Cd₂Be₃MgSe₆ (space group P1, no. 1); SevenNet-l3i5 (machine-learned potential); shear modulus (Hill average) 22.08 GPa; Young's modulus (Hill average) 58.32 GPa; highest zone-centre vibration of the computed cell 509.6 cm⁻¹; energy of mixing from Be2CdSe3 and Mg2CdSe3 in the Cc structure 17.31 meV/atom; Poisson's ratio (Hill average) 0.321; longitudinal speed of sound in a polycrystal 4.269 km/s
RhCoMg₂Si (space group Pmc2₁, no. 26); MACE-MPA-0 (machine-learned potential); shear modulus (Hill average) 40.30 GPa; Young's modulus (Hill average) 107.2 GPa; highest zone-centre vibration of the computed cell 356.4 cm⁻¹; energy of mixing from Mg2Co2Si and Mg2Rh2Si in the P4/mbm structure -8.683 meV/atom; Poisson's ratio (Hill average) 0.330; longitudinal speed of sound in a polycrystal 5.510 km/s
Sn₆GaIn₈ (space group R-3, no. 148); PET-OMAD-S (machine-learned potential); shear modulus (Hill average) 5.58 GPa; Young's modulus (Hill average) 16.06 GPa; elastic constant C11 49.42 GPa; elastic constant C12 37.71 GPa; elastic constant C13 41.24 GPa; elastic constant C33 57.53 GPa
GaAl4N2As3 (space group R3m); PET-OMAD-S (machine-learned potential); shear modulus (Hill average) 31.69 GPa; Young's modulus (Hill average) 84.86 GPa; elastic constant C11 116.7 GPa; elastic constant C12 72.71 GPa; elastic constant C13 55.53 GPa; elastic constant C33 201.5 GPa
GaCdZnLiSe₄ (space group I-4, no. 82); MACE-MPA-0 (machine-learned potential); shear modulus (Hill average) 18.45 GPa; Young's modulus (Hill average) 47.98 GPa; highest zone-centre vibration of the computed cell 322.7 cm⁻¹; energy of mixing from LiZn2GaSe4 and LiCd2GaSe4 in the I-42m structure 0.354 meV/atom; Poisson's ratio (Hill average) 0.300; longitudinal speed of sound in a polycrystal 3.727 km/s
Ni8Au (space group I4/mmm); MACE-MPA-0 (machine-learned potential); shear modulus (Hill average) 81.91 GPa; Young's modulus (Hill average) 214.8 GPa; elastic constant C11 315.0 GPa; elastic constant C12 98.64 GPa; elastic constant C13 157.9 GPa; elastic constant C33 249.9 GPa
Zn₃HgCd₂Te₆ (space group P31m, no. 157); MACE-MPA-0 (machine-learned potential); shear modulus (Hill average) 15.65 GPa; Young's modulus (Hill average) 41.45 GPa; highest zone-centre vibration of the computed cell 155.6 cm⁻¹; energy of mixing from CdZnTe2 and HgZnTe2 in the P3m1 structure 0.263 meV/atom; Poisson's ratio (Hill average) 0.324; longitudinal speed of sound in a polycrystal 3.229 km/s
RuZr₅ (space group P4/mmm, no. 123); PET-OMAD-S (machine-learned potential); shear modulus (Hill average) 35.88 GPa; Young's modulus (Hill average) 96.05 GPa; elastic constant C11 169.7 GPa; elastic constant C12 76.16 GPa; elastic constant C13 78.12 GPa; elastic constant C33 109.7 GPa